Computed values

* Si-CH3-terminated amorphous SiO2 (4.1 groups per nm²), (cyclopentadienyl)tris(dimethylamido)hafnium adsorbed, supercell area of 1.45 nm²: transition-state theory on optB88-vdW//r2SCAN+rVV10 (remark: not checked against measurements; one patch of a glass that a learned potential made; the slab may have a lower form) Arrhenius activation energy of molecular desorption (250 °C) 0.94 eV, log10 of the rate constant of molecular desorption in s⁻¹ (150 °C) 7.5, log10 of the rate constant of molecular desorption in s⁻¹ (250 °C) 9.6, log10 of the rate constant of molecular desorption in s⁻¹ (350 °C) 11.1, log10 of the rate constant of molecular desorption in s⁻¹ (450 °C) 12.1